First-principles data

NaPt₂Al₄ (R3̄m) was studied in a search for other structures (PBEsol, from learned potentials' guesses), where its height above the crystal of the lowest other structure that a search finds equals -58 meV per atom. Ba₂Sc₂(B₂O₅)(BO₃)₂ (P1̄) was studied in a search for other structures (r2SCAN, from learned potentials' guesses), where its height above the crystal of the lowest other structure that a search finds equals 42 meV per atom. Within a search for other structures (r2SCAN, from learned potentials' guesses), W₂B₃ (P3̄m1) is found to have a height above the crystal of the lowest other structure that a search finds of -51 meV per atom. Within a search for other structures (r2SCAN, from learned potentials' guesses), Hf3N4 (C2/m) is found to have a height above the crystal of the lowest other structure that a search finds of 1 meV per atom.